* CsBrF$_{6}$ in #166, (11$\bar{2}$0) surface plane, 14.4 Å slab: DFT-HSE06 ionization potential 8.82 eV
* perovskite BiRhO$_{3}$, (001) surface plane, 8.0 Å slab: DFT-PBEsol ionization potential 4.13 eV
* BaCaZnAs$_{2}$ in #36, (110) surface plane, 4.2 Å slab: DFT-r2SCAN ionization potential 3.37 eV
* Sc$_{2}$Ga$_{3}$AlN$_{6}$ in #65, (010) surface plane, 12.8 Å slab: r2SCAN+rVV10 ionization potential 3.96 eV
* Mg$_{2}$Zn$_{3}$S$_{4}$Se in #44, (100) surface plane, 7.8 Å slab: DFT-PBEsol ionization potential 6.08 eV
* CsInBr$_{3}$ in #2, (010) surface plane, 22.5 Å slab: DFT-r2SCAN ionization potential 6.01 eV
* Pb$_{2}$HgF$_{6}$ in #71, (001) surface plane, 12.2 Å slab: HISS+SOC ionization potential 7.73 eV
* NaNpCO$_{5}$ in #31, (100) surface plane, 4.9 Å slab: DFT-HSE06 ionization potential 5.59 eV
* CaH$_4$Pt (100) in Immm, orthorhombic, 5.8 Å film: HISS+SOC ionization potential 5.68 eV
* LuHOSe in #11, (100) surface plane, 5.1 Å slab: DFT-HSE06 ionization potential 5.93 eV
* LaSO in #64, (110) surface plane, 8.0 Å slab: PBEsol+D3(BJ) ionization potential 3.65 eV
* ordered CdS$_{0.2}$Te$_{0.8}$ in #160, (11$\bar{2}$0) surface plane, 9.0 Å slab: DFT-PBEsol ionization potential 5.40 eV
* Cs$_{2}$PbCl$_{2}$Br$_{2}$ in #139, (100) surface plane, 14.0 Å slab: HISS ionization potential 6.11 eV
* PbPo in #225, (110) surface plane, 13.9 Å slab: DFT-HSE06 ionization potential 4.84 eV
* ordered Cd$_{0.8}$Zn$_{0.2}$Se in #160, (11$\bar{2}$0) surface plane, 4.2 Å slab: DFT-PBEsol ionization potential 5.75 eV
* BaZnOS in Pca21, (100) surface, 12.5 Å film: DFT-PBEsol ionization potential 4.31 eV
* double perovskite Sr$_{2}$CeIrO$_{6}$, (010) surface plane, 5.8 Å slab: HISS (remark: doubtful: this k-mesh is coarse for a metal) ionization potential 5.32 eV
* MgZn$_{2}$N$_{2}$ in #164, (10$\bar{1}$1) surface plane, 7.7 Å slab: optPBE-vdW ionization potential 4.20 eV
* CuHgSI in Pna21, (010) surface, 8.3 Å film: DFT-r2SCAN ionization potential 5.39 eV
* ZnSiO$_{3}$ in #30, (010) surface plane, 3.6 Å slab: optB88-vdW ionization potential 6.32 eV
* ZnHfN2 in P3m1, (11-20) surface, 9.7 Å film: DFT-PBEsol ionization potential 4.46 eV
* Cd$_{4}$AsSe$_{2}$I in #121, (100) surface plane, 12.4 Å slab: DFT-r2SCAN ionization potential 5.27 eV
* CaAgF4 in I41/a, (110) surface, 8.1 Å film: DFT-HSE06 ionization potential 8.39 eV
* Zn$_{5}$S$_{2}$SeTe$_{2}$ in #119, (100) surface plane, 4.0 Å slab: DFT-r2SCAN ionization potential 5.32 eV
* SiSn in I213, (001) surface, 7.1 Å film, hydrogen-capped: DFT-PBEsol ionization potential 4.01 eV
* MnSn$_{2}$O$_{2}$Cl$_{2}$ in #12, nanosheet, thickness of 2 layers: DFT-r2SCAN (remark: not the ground state) ionization potential 5.30 eV
* CoGeTe in #61, (001) surface plane, 16.5 Å slab: DFT-r2SCAN ionization potential 5.06 eV
* Al2PN in Cm, (010) surface, 5.2 Å film: DFT-r2SCAN ionization potential 5.68 eV
* MgTe in #166, nanosheet, thickness of 2 layers: r2SCAN+D4 ionization potential 6.04 eV
* SrV$_{2}$O$_{6}$ in #12, (110) surface plane, 6.7 Å slab: DFT-r2SCAN (remark: doubtful: the cells may differ in a second way, such as a distortion that only some of them made, so their differences needn't come from the stated change) ionization potential 7.01 eV
* Cs2BaI4 in C2/m, (010) surface, 12.7 Å film: HISS ionization potential 6.33 eV
* CsKS in #129, (100) surface plane, 15.1 Å slab: DFT-HSE06 ionization potential 3.47 eV